Simulation summary

Crystal & Space group & System & Functional & Remark & Result \\
\hline
KCd₂Zn₂As₃ (potassium cadmium zinc arsenide) & R3̄m, no. 166 & - & GGA-PBEsol & - & enthalpy of formation -0.2 eV atom⁻¹ \\
Pt7AlGe2 & I4/mmm & Sb substituting for Ge, 1 in 6 & GGA-PBEsol & - & substitutional energy 0.6 eV \\
SrAu₂Ga₂Sn intermetallic & P3̄m1, no. 164 & - & PET-OMat-S (machine-learned potential) & - & enthalpy of formation -0.4 eV atom⁻¹ \\
TmH₃ (thulium(III) hydride) & P6₃/mmc, no. 194 & - & HSE & - & mean density of states in a window of roughly ±0.4 eV centred on EF 0.013 states/eV per atom; max. atomic spin moment ms 1.954 Bohr magnetons \\
PtNi₂Sn₄ intermetallic & R3̄m, no. 166 & (0001) slab, 8.9 Å thick & r²SCAN & - & surface energy σ 0.9 J/m^2 \\
Hf₂ZrNi₄Si₄ (hafnium zirconium nickel silicide) & C2/m, no. 12 & neutral Ni-on-Si antisite (Ni_Si) (9-fold site), relative to the pure elements, supercell of 33 atoms & r2SCAN-L & doubtful: it includes the strain energy of another functional's geometry & formation enthalpy 1.5 eV \\
YbRu₂Si₂ (ytterbium ruthenium silicide) & I4/mmm, no. 139 & (100) slab, 8.3 Å thick & LDA & doubtful: it includes the strain energy of another functional's geometry & surface energy σ 2.4 J/m^2 \\
Hf2Ir2Co2ZnIn & P-4m2 & - & PBEsol+DMFT & - & maximum long-time d-shell magnetic moment in the paramagnetic phase 0.493 Bohr magnetons; largest instantaneous d-shell magnetic moment 1.467 Bohr magnetons; mass enhancement m*/m 1.747 \\